Simulation summary

[rVV10] PbMnBr2I2 (space group C2/m), on the lattice of PbCdBr2I2: highest spin moment of any atom = 4.500 Bohr magnetons
[GGA-PBEsol] manganese telluride (MnTe) (space group P6_3mc), lattice parameters set to CdTe values: highest spin moment of any atom = 4.379 Bohr magnetons; vs experimental value: unstrained MnTe (NiAs type, P63/mmc): ordered moment 5 μB (for Mn)
[r²SCAN+rVV10] ordered MgMnSe0.5Te1.5 (space group P-4m2), lattice parameters set to Mg2Zn2SeTe3 values: highest spin moment of any atom = 4.474 Bohr magnetons
[r²SCAN+rVV10] Rb2CrF5 (space group P4/mmm), +4.5% biaxial strain in the (001) plane: highest spin moment of any atom = 2.533 Bohr magnetons